First-principles data

We ran PET-OMat-S+D3(BJ) (machine-learned potential) on K2AuCuS2 (C2/m) and found that its lowest Γ-point phonon frequency excluding acoustic modes (imaginary reported as negative) is 43.53 cm⁻¹.